formula & space group & system & method & remark & average in-plane stress (tensile positive) [GPa] \\
\hline
FeRuSrO6 & P-31c & -4.5% biaxial (0001) strain at constant perpendicular cell length & GGA-PBEsol & doubtful & -17.93 \\
AuRhGeS4 & Imma & -2.25% biaxial strain in the (100) plane & r²SCAN & - & -4.265 \\
chromium monosilicide (CrSi) & P213 & +3% (110) biaxial strain & r²SCAN & - & 11.84 \\
ordered In0.25Al0.75S & P63mc & +3% biaxial (0001) strain at constant perpendicular cell length & rev-vdW-DF2 & - & 3.422 \\